Calculated properties

bare Si(001)-(2×1) surface, biaxial strain +3.0%, neutral S atom on Si's site, surface cell area 2.51 nm²; r2SCAN+rVV10 (remark: a bare dimer is flat rather than buckled in some state; its electronic state is in doubt; on this stretched face a flat dimer may be lower; the reference's carrier lies at the surface, so it depends on that one's depth); mean S–host bond length at a layer-4 site between the dimer rows: 2.51 Å; mean bond length ⟨d(S–host)⟩ for S at a site in the 6th atomic layer: 2.48 Å